Simulation summary

1. monoclinic hafnium oxide (P2_1/c, No. 14), (Sr_Hf + F_O) complex, charge -1, on the O site with 3 Hf at 2.04 to 2.14 Å, atom: Sr with 6 O at 2.27 to 2.44 Å and 1 F at 2.30 Å, part of the defect: HSE06 ΔSCF on r²SCAN geometries (remark: such values missed their lab check, which had only other elements) core-level Sr 3d binding-energy shift (relative to Sr on Hf's site at charge -2) 0.55 eV